First-principles data

amorphous HfO2 bearing 6.7 OH groups per square nanometer, Cl atom (bonded to Si; accepting an H bond from O; one of 3 alike) of intact adsorbed SiCl4, surface coverage 0.84 nm⁻² by HSE06 ΔSCF on r²SCAN+rVV10 geometries (remark: not checked against measurements; one small patch, and a learned potential made the glass; at best metastable, as a reacted form is lower) -> core-level Cl 2p3/2 binding-energy shift (relative to Cl bonded to Si in gaseous SiCl4) -3.79 eV